DFT results

Within r2SCAN+rVV10, a shorted capacitor of polar (Pca21) Hf0.5Zr0.5O2 (001) between Ti-ended TiN(111) electrodes (8 cation planes thick, ordered alloy, rock-salt TiN strained to fit the film, abrupt single-domain model, polarization counted from cubic fluorite, with 1/2 O removed and 1/2 F added for each outermost cation at its top interface, polarized toward the top interface, at the interface that the polarization points away from) (remark: not checked against measurements) is found to have an areal density of contacts from the film's O to the electrode's Ti of 22.7 per nm², a shortest length of contacts from the film's O to the electrode's Ti of 2.08 Å, a mean length of contacts from the film's O to the electrode's Ti of 2.16 Å, an areal density of contacts from the film's Zr to the electrode's Ti of 13.9 per nm², a shortest length of contacts from the film's Zr to the electrode's Ti of 2.91 Å and a mean length of contacts from the film's Zr to the electrode's Ti of 3.47 Å.